Calculated properties

rev-vdW-DF2 run on RhCl(CO)2 adsorbed on Rh(211) precovered with 3.7 Si per nm², 1.07 nm² cell (remark: a bond is so stretched that an adsorbate may be little more than its pieces; a ligand is bound by another atom than usual; an adsorbed state may be short-lived; it may split as it lands) finished: shortest Rh–Si bond length between adsorbate and surface = 2.31 Å, shortest Rh_ads–Rh_surf distance = 2.83 Å, shortest C–Rh bond length between adsorbate and surface = 2.00 Å, shortest Cl–Rh bond length between adsorbate and surface = 2.42 Å, Rh–C bond length in the adsorbate = 1.87 Å, longest C-O bond length in the adsorbate = 1.21 Å